Computed values

rSCAN run on ε-indium monoselenide, atomically thin sheet, 2L finished: ionization energy = 5.96 eV
vdW-DF2 run on Al3PAs2 (Imm2) finished: calculated maximum bandgap in the neighbourhood of the Fermi energy = 1.789 eV, calculated HOMO-LUMO gap = 1.789 eV
DFT (r2SCAN) run on KAuS (Cmcm), (100) surface, 12.5 Å film finished: specific surface energy = 0.23 J/m2
hybrid DFT (HSE06) run on bismuth telluroiodide (BiTeI), Si on the Bi site in a sheet, 25% Si-doped, at an in-plane biaxial strain of +0.75% (remark: doubtful) finished: ionization energy = 5.67 eV